Compound, Symmetry, System, Theory, Remark, Result
Cd2Zn2SeTe3, P3m1, "Sb at the Te position (Sb_Te) (site 2 of 3), 1/12 substitution", DFT (LDA), doubtful: it includes the strain energy of another functional's geometry, substitution energy 1.26 eV
InPd4BiSb2, Imm2, -, DFT (LDA), doubtful: it includes the strain energy of another functional's geometry, energy of formation -0.42 eV per atom
Zr5Te4, I4/m, -, r²SCAN-L, -, density of states within about 0.4 eV of the Fermi level 0.679 states/eV per atom
LaY2Li2Ag, I4mm, -, BEEF-vdW, -, energy of formation -0.02 eV per atom
TaW3Nb, Fmm2, -, hybrid DFT (HSE06), -, computed band gap 0.00 eV
BaY3Ru, P63/mmc, "(10-10) slab, 20.2 Å slab", DFT (PBEsol), -, density of states within about 0.2 eV of the Fermi level 1.092 states/eV per atom
MgCoGe, P4/nmm, "(100) surface, 9.6 Å film", DFT (PBEsol), -, surface energy 1.52 J/m²
NbIr, P4/mmm, "Hf substituting for Nb, 1 in 16", r²SCAN-L, doubtful: it includes the strain energy of another functional's geometry, substitution energy -0.64 eV